r²SCAN run on amorphous Ga-Zn mixed oxide with a molar Ga-to-Zn ratio of 2:1, O atom (bonded to 2 Ga and 1 Zn; 2.78 Å from the defect) at interstitial H (charge -1; as a hydroxyl; nearest metals Ga at 2.5 Å, Zn at 2.6 Å, Ga at 2.7 Å, Zn at 2.7 Å and Zn at 2.9 Å) (remark: such values missed their lab check; a learned potential made the glass; metals trap two of the electrons; includes a lasting rearrangement of the glass) finished: quadrupole coupling C_Q of ¹⁷O = 5.87 MHz, field-gradient asymmetry η = 0.71
LAK on r²SCAN geometries run on amorphous In-Ga-Zn-O (In:Ga:Zn = 2:1:3), O atom (bonded to 2 In and 1 Zn at 1.89 to 2.08 Å), quenched structure 6, no defects (remark: such values missed their lab check; a learned potential made the glass) finished: quadrupole coupling C_Q of ¹⁷O = 4.38 MHz
LAK on r²SCAN geometries run on amorphous In-Ga-Zn-O (In:Ga:Zn = 1:4:1), O atom (bonded to 2 Ga and 1 Zn; 3.97 Å from the defect) at interstitial H (charge -1; as a hydroxyl; nearest metals Zn at 2.7 Å, In at 2.7 Å, In at 3.1 Å, Zn at 3.2 Å and Ga at 3.3 Å) (remark: such values missed their lab check; a learned potential made the glass; metals trap two of the electrons, and in HSE06 such forms are almost never as stable as charge +1) finished: quadrupole coupling C_Q of ¹⁷O = 4.95 MHz
LAK on r²SCAN geometries run on amorphous In-Ga-Zn oxide (In:Ga:Zn = 10:1:1), O atom (bonded to 4 In; 3.40 Å from the defect) at interstitial H (charge -1; as H on metal; nearest metals In at 1.8 Å, In at 2.8 Å, Zn at 2.9 Å, Ga at 3.2 Å and In at 3.2 Å) (remark: such values missed their lab check; a learned potential made the glass; usually not the lowest form at this charge; includes a lasting rearrangement of the glass) finished: quadrupole coupling C_Q of ¹⁷O = -2.67 MHz
LAK on r²SCAN geometries run on amorphous In-Zn oxide (In:Zn = 2:1), O atom (neighbours In at 2.09 Å (which has 5 O), In at 2.15 Å (6 O), In at 2.18 Å (5 O), In at 2.31 Å (6 O); 2.48 Å from the defect) at an O vacancy (charge +2; the missing O was bonded to 4 In; nearest metals In at 2.1 Å, In at 2.3 Å, In at 2.5 Å, In at 2.6 Å and In at 3.3 Å) (remark: such values missed their lab check; a learned potential made the glass) finished: quadrupole coupling C_Q of ¹⁷O = 2.55 MHz, field-gradient asymmetry η = 0.82
HSE06 on r²SCAN geometries run on amorphous In-Ga mixed oxide with a molar In-to-Ga ratio of 2:1, O atom (bonded to 1 In and 2 Ga; 3.01 Å from the defect) at interstitial H (charge +1; as a hydroxyl; nearest metals Ga at 2.4 Å, In at 2.6 Å, Ga at 2.9 Å, In at 2.9 Å and In at 3.1 Å) (remark: such values missed their lab check; a learned potential made the glass) finished: quadrupole coupling C_Q of ¹⁷O = 2.67 MHz
LAK on r²SCAN geometries run on amorphous Ga-Zn oxide (Ga:Zn = 1:5), O atom (bonded to 1 Ga and 3 Zn; 2.94 Å from the defect) at an O vacancy holding two H (charge +2; as one H on metal and a hydroxyl; the missing O was bonded to 4 Zn; nearest metals Zn at 1.9 Å, Zn at 2.0 Å, Zn at 2.4 Å, Zn at 2.7 Å and Zn at 3.5 Å) (remark: such values missed their lab check; a learned potential made the glass) finished: quadrupole coupling C_Q of ¹⁷O = -2.28 MHz
r²SCAN run on amorphous Ga-Zn mixed oxide with a molar Ga-to-Zn ratio of 5:1, O atom (bonded to 3 Ga; 3.24 Å from the defect) at interstitial H (charge -1; as a hydroxyl; nearest metals Ga at 2.3 Å, Ga at 2.5 Å, Ga at 2.6 Å, Zn at 2.7 Å and Ga at 2.9 Å) (remark: such values missed their lab check; a learned potential made the glass; metals trap two of the electrons) finished: quadrupole coupling C_Q of ¹⁷O = 4.44 MHz, field-gradient asymmetry η = 0.76
LAK on r²SCAN geometries run on amorphous In-Ga-Zn-O (In:Ga:Zn = 3:2:1), O atom (bonded to 2 In and 1 Ga; 3.81 Å from the defect) at interstitial H (charge +1; as a hydroxyl; nearest metals Ga at 2.4 Å, In at 2.6 Å, Ga at 2.7 Å, Ga at 3.1 Å and Ga at 3.2 Å) (remark: such values missed their lab check; a learned potential made the glass; includes a lasting rearrangement of the glass) finished: quadrupole coupling C_Q of ¹⁷O = 4.07 MHz
LAK on r²SCAN geometries run on amorphous In-Ga oxide (In:Ga = 1:1), O atom (bonded to 2 In and 1 Ga at 1.83 to 2.14 Å), defect-free, quenched sample 7 (remark: such values missed their lab check; a learned potential made the glass) finished: quadrupole coupling C_Q of ¹⁷O = 3.94 MHz
HSE06 on r²SCAN geometries run on amorphous Ga-Zn mixed oxide with a molar Ga-to-Zn ratio of 1:2, O atom (bonded to 2 Ga and 1 Zn; 3.99 Å from the defect) at an O vacancy holding two H (charge +2; as one H on metal and a hydroxyl; the missing O was bonded to 2 Ga and 1 Zn; nearest metals Ga at 1.9 Å, Ga at 1.9 Å, Ga at 2.9 Å, Zn at 3.0 Å and Zn at 3.3 Å) (remark: such values missed their lab check; a learned potential made the glass; the sign means little, as η is near 1) finished: quadrupole coupling C_Q of ¹⁷O = 5.02 MHz
r²SCAN with semicore states run on amorphous In-Ga-Zn-O (In:Ga:Zn = 1:2:1), O atom (bonded to 1 In, 2 Ga and 1 Zn at 1.82 to 2.16 Å), quenched structure 5, no defects (remark: such values missed their lab check; a learned potential made the glass) finished: quadrupole coupling C_Q of ¹⁷O = -2.37 MHz
r²SCAN with semicore states run on amorphous In-Ga-Zn-O (In:Ga:Zn = 2:1:1), O atom (bonded to 3 In and 1 Zn at 1.99 to 2.31 Å), quenched structure 8, no defects (remark: such values missed their lab check; a learned potential made the glass) finished: quadrupole coupling C_Q of ¹⁷O = -3.09 MHz
HSE06 on r²SCAN geometries run on amorphous In-Ga-Zn-O (In:Ga:Zn = 5:1:6), O atom (bonded to 1 In, 1 Ga and 2 Zn; 3.72 Å from the defect) at interstitial H (charge -1; as H on metal; nearest metals Zn at 1.6 Å, In at 2.0 Å, Zn at 2.4 Å, Zn at 2.6 Å and Zn at 3.2 Å) (remark: such values missed their lab check; a learned potential made the glass; usually not the lowest form at this charge; includes a lasting rearrangement of the glass) finished: quadrupole coupling C_Q of ¹⁷O = 1.78 MHz
r²SCAN run on amorphous In-Ga-Zn-O (In:Ga:Zn = 2:3:1), O atom (bonded to 1 Ga and 2 Zn; 3.86 Å from the defect) at interstitial H (charge -1; as H on metal; nearest metals In at 2.0 Å, In at 2.0 Å, Ga at 2.6 Å, Zn at 3.2 Å and In at 3.3 Å) (remark: such values missed their lab check; a learned potential made the glass; usually not the lowest form at this charge) finished: quadrupole coupling C_Q of ¹⁷O = 4.71 MHz, field-gradient asymmetry η = 0.62
r²SCAN run on amorphous In-Ga-Zn-O (In:Ga:Zn = 1:1:2), O atom (bonded to 2 In and 1 Zn; 3.92 Å from the defect) at interstitial H (charge -1; as a hydroxyl; nearest metals Zn at 2.5 Å, Zn at 2.5 Å, Zn at 2.7 Å, Ga at 2.8 Å and In at 3.1 Å) (remark: such values missed their lab check; a learned potential made the glass; it may ionize in a larger cell; metals trap two of the electrons, and in HSE06 such forms are almost never as stable as charge +1; includes a lasting rearrangement of the glass) finished: quadrupole coupling C_Q of ¹⁷O = 3.77 MHz, field-gradient asymmetry η = 0.67
LAK on r²SCAN geometries run on amorphous Ga-Zn mixed oxide with a molar Ga-to-Zn ratio of 1:1, O atom (neighbours Ga at 1.89 Å (which has 5 O), Ga at 1.91 Å (5 O), Zn at 2.09 Å (4 O), Zn at 2.32 Å (5 O); 3.71 Å from the defect) at an O vacancy (charge +2; the missing O was bonded to 1 Ga and 3 Zn; nearest metals Ga at 2.1 Å, Zn at 2.7 Å, Zn at 2.8 Å, Zn at 2.9 Å and Ga at 3.2 Å) (remark: such values missed their lab check; a learned potential made the glass; includes a lasting rearrangement of the glass; the sign means little, as η is near 1) finished: quadrupole coupling C_Q of ¹⁷O = 4.77 MHz, field-gradient asymmetry η = 0.87
r²SCAN run on a-InGaZnO4 obtained at a quenching rate of 3 K ps⁻¹, O atom (bonded to 1 In, 2 Ga and 1 Zn; 3.14 Å from the defect) at an O vacancy (charge +2; the missing O was bonded to 1 In and 1 Ga; nearest metals In at 2.3 Å, Zn at 2.9 Å, Ga at 3.1 Å, In at 3.2 Å and In at 3.3 Å) (remark: such values missed their lab check; a learned potential made the glass; includes a lasting rearrangement of the glass) finished: quadrupole coupling C_Q of ¹⁷O = 2.94 MHz, field-gradient asymmetry η = 0.35
HSE06 on r²SCAN geometries run on amorphous In-Zn mixed oxide with a molar In-to-Zn ratio of 5:1, O atom (bonded to 2 In and 1 Zn; 2.58 Å from the defect) at an O vacancy holding two H (charge 0; as two H on metals; the missing O was bonded to 3 In; nearest metals In at 2.0 Å, In at 2.1 Å, In at 2.2 Å, In at 3.3 Å and Zn at 3.3 Å) (remark: such values missed their lab check; a learned potential made the glass) finished: quadrupole coupling C_Q of ¹⁷O = 4.90 MHz
HSE06 on r²SCAN geometries run on amorphous In-Zn oxide (In:Zn = 1:2), O atom (bonded to 1 In and 3 Zn; 3.64 Å from the defect) at interstitial H (charge -1; as a hydroxyl; nearest metals Zn at 2.3 Å, In at 2.4 Å, Zn at 2.5 Å, Zn at 2.6 Å and In at 3.1 Å) (remark: such values missed their lab check; a learned potential made the glass; it may ionize in a larger cell; metals trap two of the electrons, and in HSE06 such forms are almost never as stable as charge +1; includes a lasting rearrangement of the glass) finished: quadrupole coupling C_Q of ¹⁷O = -1.50 MHz
r²SCAN with semicore states run on amorphous In-Ga-Zn-O (In:Ga:Zn = 4:1:1), O atom (bonded to 1 In and 2 Zn at 1.88 to 2.07 Å), quenched structure 7, no defects (remark: such values missed their lab check; a learned potential made the glass) finished: quadrupole coupling C_Q of ¹⁷O = 5.30 MHz
LAK on r²SCAN geometries run on amorphous In-Zn mixed oxide with a molar In-to-Zn ratio of 1:3, O atom (bonded to 1 In and 3 Zn; 2.55 Å from the defect) at an O vacancy with one H 3.5 Å away (charge -1; as H on metal; the missing O was bonded to 1 In and 3 Zn; the metals nearest to the vacant site are Zn at 1.5 Å, Zn at 2.0 Å, Zn at 2.1 Å, In at 2.1 Å and In at 3.5 Å) (remark: such values missed their lab check; a learned potential made the glass; it may ionize in a larger cell; metals trap two of the electrons, and in HSE06 such forms are almost never as stable as charge +1) finished: quadrupole coupling C_Q of ¹⁷O = 2.95 MHz
HSE06 on r²SCAN geometries run on glassy Ga2O3, O atom (bonded to 3 Ga; 4.00 Å from the defect) at an O vacancy holding one H (charge -1; as H on metal; the missing O was bonded to 3 Ga; nearest metals Ga at 1.4 Å, Ga at 1.7 Å, Ga at 2.1 Å, Ga at 3.1 Å and Ga at 3.5 Å) (remark: such values missed their lab check; a learned potential made the glass; metals trap two of the electrons) finished: quadrupole coupling C_Q of ¹⁷O = 5.60 MHz
LAK on r²SCAN geometries run on amorphous In-Ga mixed oxide with a molar In-to-Ga ratio of 3:1, O atom (bonded to 4 In at 2.14 to 2.27 Å), quenched structure 6, no defects (remark: such values missed their lab check; a learned potential made the glass) finished: quadrupole coupling C_Q of ¹⁷O = -1.83 MHz
HSE06 on r²SCAN geometries run on amorphous In-Ga-Zn-O (In:Ga:Zn = 2:1:2), O atom (bonded to 1 In and 3 Zn; 3.81 Å from the defect) at two interstitial H from a split H2 (charge 0; as one H on metal and a hydroxyl; the metals nearest to either H are In at 1.9 Å, Zn at 2.4 Å, Zn at 2.4 Å, Zn at 2.5 Å and Zn at 2.5 Å) (remark: such values missed their lab check; a learned potential made the glass) finished: quadrupole coupling C_Q of ¹⁷O = 1.19 MHz
HSE06 on r²SCAN geometries run on amorphous In-Ga-Zn oxide (In:Ga:Zn = 1:3:2), O atom (neighbours Ga at 1.87 Å (which has 4 O), Ga at 2.05 Å (3 O), In at 2.23 Å (6 O), In at 2.23 Å (6 O); 3.35 Å from the defect) at an O vacancy holding one H (charge -1; as H on metal; the missing O was bonded to 2 Ga and 1 Zn; nearest metals Ga at 1.6 Å, Zn at 1.7 Å, Ga at 1.9 Å, Ga at 2.9 Å and Zn at 3.4 Å) (remark: such values missed their lab check; a learned potential made the glass; it may ionize in a larger cell; metals trap two of the electrons, and in HSE06 such forms are almost never as stable as charge +1) finished: quadrupole coupling C_Q of ¹⁷O = -2.09 MHz, field-gradient asymmetry η = 0.54
r²SCAN run on amorphous In-Ga mixed oxide with a molar In-to-Ga ratio of 1:2, O atom (bonded to 3 Ga; 3.05 Å from the defect) at an O vacancy (charge 0; the missing O was bonded to 1 In and 2 Ga; nearest metals Ga at 1.2 Å, In at 2.2 Å, Ga at 2.6 Å, Ga at 2.8 Å and Ga at 3.5 Å) (remark: such values missed their lab check; a learned potential made the glass) finished: quadrupole coupling C_Q of ¹⁷O = 5.69 MHz, field-gradient asymmetry η = 0.19
r²SCAN run on amorphous In-Ga-Zn-O (In:Ga:Zn = 3:1:1), O atom (bonded to 2 In, 1 Ga and 1 Zn; 3.22 Å from the defect) at interstitial H (charge +1; as a hydroxyl; nearest metals Ga at 2.4 Å, In at 2.6 Å, Ga at 2.6 Å, In at 2.9 Å and In at 2.9 Å) (remark: such values missed their lab check; a learned potential made the glass) finished: quadrupole coupling C_Q of ¹⁷O = -2.59 MHz, field-gradient asymmetry η = 0.66
r²SCAN run on amorphous In-Ga mixed oxide with a molar In-to-Ga ratio of 1:5, O atom (of a hydroxyl; neighbours Ga at 1.87 Å (which has 4 O), In at 2.19 Å (5 O); H at 0.999 Å; 1.0 Å from the defect) at interstitial H (charge +1; as a hydroxyl; nearest metals Ga at 2.4 Å, In at 2.6 Å, Ga at 2.7 Å, Ga at 2.9 Å and Ga at 3.0 Å) (remark: such values missed their lab check; a learned potential made the glass) finished: quadrupole coupling C_Q of ¹⁷O = 6.37 MHz, field-gradient asymmetry η = 0.49
r²SCAN run on amorphous In-Ga-Zn-O (In:Ga:Zn = 1:3:6), O atom (bonded to 1 In, 2 Ga and 1 Zn; 3.72 Å from the defect) at interstitial H (charge -1; as a hydroxyl; nearest metals Zn at 2.5 Å, Ga at 2.5 Å, Zn at 2.5 Å, Ga at 2.7 Å and Zn at 3.0 Å) (remark: such values missed their lab check; a learned potential made the glass; metals trap two of the electrons, and in HSE06 such forms are almost never as stable as charge +1; includes a lasting rearrangement of the glass; the sign means little, as η is near 1) finished: quadrupole coupling C_Q of ¹⁷O = 3.56 MHz, field-gradient asymmetry η = 0.94